- In<sub>2</sub>GeSTe<sub>2</sub> in No. 156: r2SCAN+rVV10 (remark: doubtful: it includes the strain energy of another functional's geometry) formation energy -0.29 eV per atom
- B2 PtAl in Pm-3m: HSE06 formation energy -1.09 eV per atom [experimental value: PtAl (P213): formation enthalpy = -47.95 kcal/mol (298 K)]
- Sr<sub>2</sub>ZnNAs in No. 11: PBEsol formation energy -0.86 eV per atom
- TiSnSe<sub>4</sub> in No. 164: r²SCAN (remark: doubtful: it includes the strain energy of another functional's geometry) formation energy -0.83 eV per atom
- Pb2Cd2SSe3 in R3m: r²SCAN formation energy -0.67 eV per atom
- Na<sub>2</sub>SrAsF in No. 123: PBEsol formation energy -1.55 eV per atom
- KNaAl<sub>2</sub>Po<sub>3</sub>Te in No. 5: r2SCAN+SOC formation energy -0.63 eV per atom
- HfSn<sub>3</sub>O<sub>8</sub> in No. 3: MACE-MPA-0 (machine-learned potential) formation energy -2.27 eV per atom
- Sc<sub>2</sub>AuCuGe<sub>2</sub> in No. 156: HSE06 (remark: doubtful: it includes the strain energy of another functional's geometry) formation energy -0.76 eV per atom
- Li3BiS4 in I-42m: TM (remark: doubtful: it includes the strain energy of another functional's geometry) formation energy -0.81 eV per atom
- Nb<sub>3</sub>B<sub>2</sub> in No. 127: RPA@r2SCAN (remark: doubtful: it includes the strain energy of another functional's geometry) formation energy -0.70 eV per atom
- FrRb<sub>3</sub>I<sub>4</sub> in No. 65: PBEsol formation energy -1.64 eV per atom
- Rb<sub>5</sub>H<sub>4</sub>Cl in No. 71: SevenNet-0 (machine-learned potential) formation energy -0.51 eV per atom
- Hf<sub>5</sub>Pd<sub>3</sub> in No. 123: PBEsol formation energy -0.53 eV per atom
- LaAg<sub>4</sub>Ga<sub>2</sub> in No. 139: PBEsol formation energy -0.23 eV per atom
- TiSn in P63/mmc: MS2 (remark: doubtful: it includes the strain energy of another functional's geometry) formation energy -0.18 eV per atom